Compound  Symmetry  Method  Real part ε1 of the complex permittivity for 633 nm light  Imaginary dielectric function ε2(633 nm)
LaPdAsO  P4/nmm  r2SCAN  7.4  0.72
Os2LuSi2  I4/mmm  r2SCAN  -0.61  7.2
Sr2Mg3Au2  C2/m  r2SCAN  -11  14
AgS4  C2/m  r2SCAN+rVV10  5.4  2.1